fcc Ag by r2SCAN+rVV10 → electronic DOS in a window of about ±0.2 eV centered on the Fermi energy 0.254 states/eV per atom, mean magnitude of the group velocity on the Fermi surface 14.76 10⁵ m/s, Drude plasma energy ħω_p averaged over directions 9.389 eV, directionally averaged resistivity–mean free path product 8.415 10⁻¹⁶ Ω m²; vs experimental value: plasma energy 8.81 eV
SrPt2As2 (P4/nmm), -2.4% biaxial strain in the (100) plane, other dimensions held by DFT (PBEsol) → electronic DOS in a window of about ±0.2 eV centered on the Fermi energy 0.546 states/eV per atom, average of the two in-plane principal stresses (tension taken as positive) -7.296 GPa
hexagonal AgAl (P6̄m2), biaxially strained by -0.8% in the (0001) plane by WC → electronic DOS in a window of about ±0.2 eV centered on the Fermi energy 0.225 states/eV per atom, mean magnitude of the group velocity on the Fermi surface 9.930 10⁵ m/s
tetragonal LaIrSi₃ (I4mm) by SCAN → electronic DOS in a window of about ±0.2 eV centered on the Fermi energy 0.302 states/eV per atom
tetragonal MnCoPt₃Pd₃ (P4̄m2) by WC → electronic DOS in a window of about ±0.2 eV centered on the Fermi energy 1.212 states/eV per atom, spin polarization ratio near the Fermi energy -26.43 %, maximum local spin moment 3.853 Bohr magnetons
hexagonal NbZrN₂ (P6̄m2) by DFT-LDA → electronic DOS in a window of about ±0.2 eV centered on the Fermi energy 0.377 states/eV per atom
monoclinic PtGe₄STe₄ (Cm) by r2SCAN meta-GGA (remark: doubtful) → electronic DOS in a window of about ±0.2 eV centered on the Fermi energy 0.087 states/eV per atom
GaAlNAs (Pmm2) by DFT-LDA → electronic DOS in a window of about ±0.2 eV centered on the Fermi energy 0.160 states/eV per atom, mean magnitude of the group velocity on the Fermi surface 4.426 10⁵ m/s